Calculated properties

r2SCAN+rVV10 gives a single tungsten adatom on copper (100) subjected to 3% in-plane biaxial compression (remark: functionals disagree on its spin) a dTS(ad–Cu), shortest, lowest-barrier hop of 2.41 Å, a transition-state height above the clean surface's topmost atom, for the lowest-barrier hop of 1.93 Å, a q_Bader(TS), lowest-barrier hop of 0.24 e and a magnitude of the adatom's Hirshfeld spin moment at the transition state of the lowest-barrier hop of 3.82 Bohr magnetons.